[DD-PBE0 on HSE06 geometries] zinc-blende GaP (space group F-43m), N on P's site next to O on P's site, charge 0, spin 1/2, about Cs symmetry, nucleus: P with 4 Ga at 2.35 to 2.43 Å, 2.43 Å from the atom with the most spin, mean of 2 alike: Voronoi atomic spin population ρ = 0.070 electrons
[r2SCAN+rVV10] amorphous SiO2 with 4.1 OH per nm², band of the O-H stretch of hydrogen-bonded OH bonded to Si (the highest in wavenumber of 3 such; one mode per cell) at the reacting site after the step O-H* + SiMe3(OMe) → O-SiMe2(OMe)* + CH4, 1.5 nm² cell (remark: one small patch, and a learned potential made the glass; the product may have lower forms): average bond length for the stretching mode = 0.979 Å, Cartesian harmonic force constant k coupling the two atoms along their bond = 41.1 eV/Å², length of the H···O hydrogen bond = 1.82 Å
[RPBE//r2SCAN+rVV10] hydroxylated HfO₂(1̄11) (monoclinic) with 2.3 terminal OH, 2.3 bridging OH and 2.3 H₂O per square nanometre, reaction O-H* + ZrCp(NMe2)3 → O-Zr(C5H5)(NMe2)2* + HNMe2 (first ligand exchange), 1.31 nm² cell (remark: r2SCAN+rVV10 missed its lab check on barriers): activation energy with respect to the adsorbed reactant = 0.16 eV, relative energy of the transition state (zero = separated reactants) = 0.74 eV, reverse barrier from the adsorbed products = -0.25 eV
[HSE06 on r2SCAN+rVV10 geometries] rock salt AlN with As on 2.08% of the anion sites, stress-free, Al48N47As cell (remark: not checked against measurements): valence band offset relative to the wurtzite phase (anion-aligned) = 0.28 eV, CBM relative to wurtzite CBM (aligned at the anions) = 0.93 eV
[r2SCAN+rVV10] otherwise H-saturated diamond(001)-2×1 slab, reaction C2H4(g) → C2H4* (addition to dangling bonds; one C atom bonds to each site) at the two atoms of one dimer (bare C and bare C), 1.01 nm² cell: zero-point energy correction to the activation energy from the adsorbed state = -0.02 eV, ZPE correction to the apparent activation barrier, measured from the separated reactants = 0.02 eV, ΔZPE_ads before reaction = 0.03 eV, zero-point energy correction to the reaction energy from the separated reactants to the product = 0.19 eV
[HSE06 on r2SCAN geometries] amorphous indium gallium oxide with an atomic In:Ga ratio of 1:1, In atom (bonded to 5 O; 2.76 Å from the defect) at interstitial H (charge -1; as a hydroxyl; nearest metals In at 2.5 Å, In at 2.5 Å, In at 2.6 Å, In at 2.8 Å and Ga at 3.0 Å) (remark: such values missed their lab check, which had only other elements; a learned potential made the glass; metals trap two of the electrons, and in HSE06 such forms are almost never as stable as charge +1; includes a lasting rearrangement of the glass; the sign means little, as η is near 1): QCC C_Q for In-115 = -161 MHz
[RPBE//rev-vdW-DF2] reaction Ru(dmbd)(CO)₃* → Ru(CO)₃* + dmbd* on Ru(101̄5) precovered with 5.9 CO per nm², 1.69 nm² cell, dmbd: 2,3-dimethylbutadiene (remark: the clean surface was searched harder than the layer; no saddle was found on the path): highest energy along the proposed pathway minus the clean-surface value, both relative to the gas phase = 1.79 eV
[HSE06 ΔSCF] heteroepitaxial Si₀.₅Ge₀.₅ on Si(001) constrained to the substrate's in-plane lattice constant, Si atom (bonded to 2 Si at 2.34 to 2.35 Å and 2 Ge at 2.38 to 2.44 Å; 3.9 Å from the defect's centre; 4.9 Å into the Si0.5Ge0.5 from the interface) at a Si vacancy (charge -2; 7.7 Å into the Si0.5Ge0.5 from the interface) in a stack (remark: atoms' shifts narrowly missed their lab check; one small model of the interface; not converged with the cell's size; the frozen core made Si's shifts 12% too large in test molecules): Si 2p core-level shift relative to the same atom in the defect-free structure = -0.74 eV
[HISS] β-Si₃N₄ (space group P6₃/m, hexagonal), v_{N}-C_{Si} associate, on the N site with 3 Si neighbours at a mean 1.74 Å, net spin 1 μB at charge -2 and 0 μB at charge -3, in a metastable form at charge -3 (remark: the same atoms are lower as another defect; such barriers missed their lab check, and real ones can be far lower): classical electron capture barrier at charge -2 from the configuration coordinate diagram = 0.08 eV, Marcus barrier for conduction-band electron capture by the -2 charge state = 0.08 eV
[HSE06 ΔSCF on r2SCAN geometries] rhombohedral AlLaO₃, v_{O}-N_{O} associate, charge +3, atom: Al with 4 O at 1.75 to 1.84 Å and 1 N at 1.87 Å, 1.9 Å from the defect (remark: such values missed their lab check, which had only other elements): EB(Al 2p) − EB(Al 2p, perfect crystal) = 0.02 eV
[HSE06 on r2SCAN geometries] amorphous In-Zn oxide (In:Zn = 2:1), In atom (bonded to 6 O; to 5 O without the defect; 3.83 Å from the defect) at interstitial H (charge -1; as H on metal; nearest metals In at 1.8 Å, In at 1.9 Å, Zn at 2.6 Å, In at 3.2 Å and Zn at 3.5 Å) (remark: such values missed their lab check, which had only other elements; a learned potential made the glass; usually not the lowest form at this charge): QCC C_Q for In-115 = -127 MHz
[PBEsol] polar Pca2₁ phase of Hf₀.₅Zr₀.₅O₂ with 3.12 cat.% Be and compensating vacancies on 1.56% of O sites, (111) film at +2% biaxial strain, one quasi-random Zr16Hf15BeO63 cell, uniform polarization reversal with the polar and spacer layers swapping roles (remark: the same calculation in r2SCAN+rVV10 missed its lab check; another path to the same state is lower; real films switch at far lower fields): intrinsic Ec from the steepest slope of the path (forward) = 31.2 MV/cm, Ec,int from the path's maximum slope, backward direction = 13.1 MV/cm